First-principles data

CsRbLa2O4 (P-6m2), (0001) biaxial strain, ε = +1.5% | r²SCAN | E_strain: 5.440 meV/atom | average in-plane stress (tensile positive): 2.782 GPa
Ga2Te5 (I4/m), +2.4% uniaxial strain along [001] | PET-OMAD-S (machine-learned potential) | E_strain: 3.460 meV/atom | σ_uniaxial (tensile > 0): 1.519 GPa
PdSe2F (C2221), +2% axial strain in the [100] direction | MACE-MPA-0 (machine-learned potential) | E_strain: 0.581 meV/atom | σ_uniaxial (tensile > 0): 0.455 GPa
Rb2TlInO4 (P2/m), (010) biaxial strain, ε = +1% | TM | E_strain: 1.339 meV/atom | average in-plane stress (tensile positive): 1.510 GPa
BaCaNi (P21/m), +2% axial strain in the [100] direction | SevenNet-0 (machine-learned potential) (remark: doubtful: it relaxed to a cell whose proportions differ from the given one's by over 8%) | E_strain: 0.679 meV/atom | σ_uniaxial (tensile > 0): 0.314 GPa
2H-Si, (11-20) biaxial strain, ε = +1% | LDA | E_strain: 2.591 meV/atom | average in-plane stress (tensile positive): 2.140 GPa
Ta4N3 (I4/mmm), +1.6% uniaxial strain along [001] | PET-OMat-S (machine-learned potential) | E_strain: 4.635 meV/atom | σ_uniaxial (tensile > 0): 7.688 GPa
NaHS (I4/m), -2.4% biaxial strain in the (001) plane | r²SCAN | E_strain: 3.054 meV/atom | average in-plane stress (tensile positive): -1.262 GPa
LiHgBiF6 (P3), uniaxial ε_[0001] = +1%, ε_⊥ = 0 | r²SCAN | E_strain: 0.492 meV/atom | σ_uniaxial (tensile > 0): 1.291 GPa
Au2AgIn2Sn (P-4m2), under biaxial strain of -2.25% in the (001) plane, other dimensions fixed | r²SCAN+SOC (remark: doubtful) | E_strain: 12.52 meV/atom
Ba4RhAsBrCl (P2/m), +2% axial strain in the [010] direction | r²SCAN+D3(BJ) | E_strain: 1.770 meV/atom | σ_uniaxial (tensile > 0): 0.810 GPa
Sc2SiGeSe6 (R3), -1.5% biaxial strain in the (0001) plane | MACE-MPA-0+D3(BJ) (machine-learned potential) | E_strain: 3.894 meV/atom | average in-plane stress (tensile positive): -1.811 GPa
FePt2Ni (P4/mmm), under biaxial strain of +1% in the (001) plane, other dimensions fixed | EAM (force field) | E_strain: 3.584 meV/atom | average in-plane stress (tensile positive): 4.436 GPa
Hf3Ge3N8 (R-3m), (11-20) biaxial strain, ε = -1.5% | GGA-PBEsol | E_strain: 6.153 meV/atom | average in-plane stress (tensile positive): -5.619 GPa
ordered GaP0.6Sb0.4 (R3m), (11-20) biaxial strain, ε = +1% | r²SCAN | E_strain: 1.980 meV/atom | average in-plane stress (tensile positive): 1.422 GPa
CdAs2 (I4122), under biaxial strain of -3% in the (001) plane, other dimensions fixed | PET-MAD-S 1.6 (machine-learned potential) | E_strain: 13.09 meV/atom | average in-plane stress (tensile positive): -2.908 GPa
YSc5AlN7 (R3m), -3% axial strain in the [1-100] direction | GGA-PBEsol | E_strain: 11.74 meV/atom | σ_uniaxial (tensile > 0): -11.31 GPa
ordered Mg0.5Hg0.5S (R-3m), (0001) biaxial strain, ε = +1% | WC | E_strain: 1.136 meV/atom | average in-plane stress (tensile positive): 0.747 GPa
double perovskite Ba2ZnWO6, (110) biaxial strain, ε = +3.6% | r²SCAN | E_strain: 26.60 meV/atom | average in-plane stress (tensile positive): 8.327 GPa
KMg4Sb3 (R-3m), +3% biaxial strain in the (0001) plane | r²SCAN | E_strain: 14.16 meV/atom | average in-plane stress (tensile positive): 2.349 GPa
MgZn2S3 (P3m1), (0001) biaxial strain, ε = -0.5% | optPBE-vdW | E_strain: 0.548 meV/atom | average in-plane stress (tensile positive): -0.641 GPa
MgTlBiCl6 (P312), +2.4% biaxial strain in the (11-20) plane | r²SCAN | E_strain: 2.285 meV/atom | average in-plane stress (tensile positive): 0.497 GPa
Na3InI2Cl4 (P-1), +3% biaxial strain in the (001) plane | GGA-PBEsol | E_strain: 4.288 meV/atom | average in-plane stress (tensile positive): 0.744 GPa
LuTi2Ga4 (I4/mmm), +1.2% uniaxial strain along [001] | PET-OMAD-S (machine-learned potential) | E_strain: 0.668 meV/atom | σ_uniaxial (tensile > 0): 1.090 GPa
Zn4InGaO7 (P63/mmc), +3% uniaxial strain along [1-100] | PET-OMat-S (machine-learned potential) | E_strain: 4.697 meV/atom | σ_uniaxial (tensile > 0): 4.120 GPa
ZrW2S5Se (Cm), under biaxial strain of +2.25% in the (001) plane, other dimensions fixed | r²SCAN+rVV10 | E_strain: 8.059 meV/atom | average in-plane stress (tensile positive): 2.651 GPa
TiSi2-type RuAl2, -1.5% axial strain in the [010] direction | mBEEF | E_strain: 3.285 meV/atom | σ_uniaxial (tensile > 0): -5.131 GPa
NaAg3ZrSe4 (P-43m), +2% biaxial strain in the (111) plane | PET-OMAD-S (machine-learned potential) | E_strain: 1.876 meV/atom | average in-plane stress (tensile positive): 0.548 GPa
zincblende ZnTe, under biaxial strain of -1.5% in the (001) plane, other dimensions fixed | GGA-PBEsol | E_strain: 4.525 meV/atom | average in-plane stress (tensile positive): -1.792 GPa
wurtzite CdO (P63mc), +2% axial strain in the [1-100] direction | vdW-DF | E_strain: 1.083 meV/atom | σ_uniaxial (tensile > 0): 1.084 GPa
2H-AlN, +2% axial strain in the [0001] direction | MEAM (force field) | E_strain: 3.214 meV/atom | σ_uniaxial (tensile > 0): 5.027 GPa
InGaPAs (Pmm2), -1.2% axial strain in the [001] direction | GGA-PBEsol | E_strain: 0.788 meV/atom | σ_uniaxial (tensile > 0): -0.787 GPa